Simulation summary

r²SCAN gives a substitutional indium impurity at the calcium site (InCa) in CaMnF5 (C2/c) (1 in 4) (remark: not the ground state) a total magnetic moment per cell of 17 μ_B and a maximum atom-resolved spin moment of 3.720 μ_B.
PBEsol+SOC predicts that a substitutional zinc impurity at the cobalt site (ZnCo) (site 1 of 7) in Co7Pd4Ni3 (P3m1) (14.3% Zn) has an average DOS within approximately ±0.4 eV of the Fermi level of 1.211 states/eV per atom, a total magnetic moment per cell of 13.26 μ_B, a maximum atom-resolved spin moment of 1.822 μ_B and a largest absolute orbital contribution to an atom's magnetic moment of 0.093 μ_B.